Calculated properties

Interstitial B in Pd5AuGe [P4/mmm] was studied in r²SCAN, where its change in the cell's net magnetic moment due to a single boron interstitial equals 0.00 μ_B.